DFT results

Task: estimate the ωB97M-V with measured sublimation enthalpies and rev-vdW-DF2's formation energy of the solid result for the reaction Co(acac)2(g) + Si2H6(g) → CoSi2(s) + 3 C2H2(g) + 4 CO(g) + 7 H2(g) (acac: acetylacetonate) (remark: this method missed its lab check).
Answer: change in enthalpy on reaction, ΔH, at 298 K 8.94 eV

Q: What does ωB97M-V with measured sublimation enthalpies and rev-vdW-DF2's formation energy of the solid give for the reaction TiF$_4$(g) + 4/3 Si$_3$H$_8$(g) → TiSi$_2$(s) + 2 SiF$_2$(g) + 16/3 H$_2$(g), per TiF$_4$ consumed (remark: this method missed its lab check)?
A: The change in enthalpy on reaction, ΔH, at 298 K is 0.05 eV.